{"formula": "CrB-type yttrium monosilicide", "case": "ε = -4.5% along [010], all other strain components zero", "xc": "GGA-PBEsol", "density of states within about 0.2 eV of the Fermi energy [states/eV per atom]": 0.516, "mean Fermi velocity ⟨vF⟩ [10⁵ m/s]": 4.410, "E(ε) − E(0) [meV/atom]": 32.37, "uniaxial stress (tension positive) [GPa]": -11.54}
{"formula": "PtRh", "sg": "Pm3̄m", "xc": "GGA-PBEsol", "density of states within about 0.2 eV of the Fermi energy [states/eV per atom]": 1.621, "mean Fermi velocity ⟨vF⟩ [10⁵ m/s]": 3.463, "orientationally averaged unscreened plasma frequency [eV]": 7.771, "orientation-averaged ρλ product [10⁻¹⁶ Ω m²]": 4.748}
{"formula": "AlRu₂Sc₂", "sg": "Immm", "xc": "WC", "density of states within about 0.2 eV of the Fermi energy [states/eV per atom]": 0.687}
{"formula": "TiPSe", "sg": "Immm", "xc": "HSE", "density of states within about 0.2 eV of the Fermi energy [states/eV per atom]": 0.116}